First-principles data

C2 adspecies on the Al termination of Ni2Al3(10-11)
functional: r²SCAN+rVV10//rev-vdW-DF2
remark: the same calculation in rev-vdW-DF2 missed its lab check
formation energy referenced to gas-phase CH4 and H2: 3.83 eV

Cu(CH3C(CH2)CH3) adsorbed on Al/Cu-terminated η2-CuAl(001) (axes b < c < a)
functional: rev-vdW-DF2
remark: this method missed its lab check
formation energy referenced to solid Cu and gas-phase CH4 and H2: 2.80 eV

Me-amd adsorbed on Al/Ru-terminated RuAl(110), Me-amd: N,N'-dimethylacetamidinate
functional: rev-vdW-DF2
remark: this method missed its lab check
formation energy w.r.t. CH4(g) + NH3(g) + H2(g): 2.80 eV

V_O defect in the interface region of HfO2 on GaAs(110), 4.2 Å into the amorphous HfO2 from interface 1, the upper (110) face of GaAs against HfO2, at a site bonded to 4 Hf, Fermi level at the VBM of GaAs, against O2 molecules
functional: HISS
remark: one site in one model; the defect moves or rebonds away from this site; a lower structure may be missing; not checked against measurements
formation energy (q = +2): 3.39 eV

CHOH on CH2CHCHCH2-precovered Mo(110) (1.8 CH2CHCHCH2/nm²), supercell area of 1.12 nm²
functional: optB88-vdW//rev-vdW-DF2
remark: the same calculation in rev-vdW-DF2 missed its lab check on clean surfaces; the layer has a lower arrangement that the search missed
formation energy w.r.t. CH4(g) + H2O(g) + H2(g): 1.09 eV

interstitial oxygen near the interface between amorphous HfO2 and the underlying amorphous In3GaZn2O8, 4.3 Å into the amorphous In3GaZn2O8 from interface 2, bonded to 2 In + 2 Zn at charge +2, bonded to 3 In + 1 Zn at charge -2, Fermi level at the VBM of amorphous In3GaZn2O8, against O2 molecules
functional: DFT-HSE06
remark: one site in one model; includes a wider rearrangement of the stack; not converged with the cell's size; not checked against measurements
formation energy (q = -1): 2.98 eV
formation energy (q = -2): 3.85 eV

Ni(cyclo[CCHCHCHCH])(NO) adsorbed on Al-terminated NiAl(100)
functional: r²SCAN+rVV10//rev-vdW-DF2
remark: the same calculation in rev-vdW-DF2 missed its lab check; an adsorbate's ring lies on the surface, and has nearly left its metal; some starts fell apart, so it may be short-lived
reaction energy of formation from solid nickel and the gases CH4, NH3, H2O and H2: 6.51 eV

SiHOC(CH3)(CHC(CH3)(O)) on the (100) surface of rhodium
functional: optB88-vdW//rev-vdW-DF2
remark: the same calculation in rev-vdW-DF2 missed its lab check; some starts fell apart, so it may be short-lived
formation energy (gas-phase reference states: CH4, H2O, SiH4, H2): 1.55 eV

IrO(chd) adsorbed on Ir(100), chd: 1,3-cyclohexadiene
functional: rev-vdW-DF2
remark: this method missed its lab check
ΔEf [Ir(s), CH4(g), H2O(g), H2(g) reference]: 5.02 eV

V_Si near the interface of SiO2 on the polar faces of 4H-SiC, model 4, 6.4 Å into the 4H-SiC from interface 2, the C face, (000-1), of 4H-SiC against SiO2, at a site bonded to 4 C, Fermi level at the VBM of 4H-SiC, against Si
functional: DFT-HSE06
remark: one site in one model; the defect moves or rebonds away from this site; a broken-symmetry spin state; not checked against measurements
formation energy (q = 0): 7.33 eV

Al(CH3)2* on Al/Co-terminated CoAl(110) precovered with 3.3 CH2CHCH2/nm², supercell area of 0.91 nm²
functional: rev-vdW-DF2
remark: this method missed its lab check on clean surfaces
formation energy referenced to solid Al and gas-phase CH4 and H2: -0.03 eV

interstitial Zn near the interface of amorphous SiO2 on amorphous InGaZnO4 (model 2), 0.7 Å into the amorphous SiO2 from interface 1, bonded to 4 O at charge +2, bonded to 4 O at charge 0, Fermi level at the VBM of amorphous InGaZnO4, against hcp Zn
functional: DFT-r2SCAN
remark: one site in one model; includes a wider rearrangement of the stack; not checked against measurements
formation energy (q = +2): -4.01 eV
formation energy (q = 0): -0.27 eV